Calculated properties

CaAg2Te2 in No. 164 | PBEsol | elastic tensor component C13 36.68 GPa | elastic tensor component C33 75.03 GPa | elastic tensor component C44 11.33 GPa | polycrystalline Poisson's ratio ν (Hill average) 0.365 | polycrystalline longitudinal sound velocity 3.316 km/s | polycrystalline shear wave velocity 1.528 km/s
Al2BP2As in No. 156 | PBEsol | elastic tensor component C13 50.21 GPa | elastic tensor component C33 217.5 GPa | elastic tensor component C44 46.23 GPa | polycrystalline Poisson's ratio ν (Hill average) 0.256 | estimated Vickers hardness (empirical correlation) 8.323 GPa | polycrystalline longitudinal sound velocity 7.403 km/s
AlB2N2P in No. 119 | PBEsol | elastic tensor component C13 136.7 GPa | elastic tensor component C33 397.9 GPa | elastic tensor component C44 198.4 GPa | polycrystalline Poisson's ratio ν (Hill average) 0.195 | estimated Vickers hardness (empirical correlation) 25.03 GPa | polycrystalline longitudinal sound velocity 11.70 km/s
CaRuAl2 in No. 123 | PBEsol | elastic tensor component C13 52.71 GPa | elastic tensor component C33 128.8 GPa | elastic tensor component C44 69.06 GPa | isotropically averaged Drude plasma energy 3.773 eV | intraband plasma energy for polarisation parallel to the basal plane 4.014 eV | ħω_p,c 3.239 eV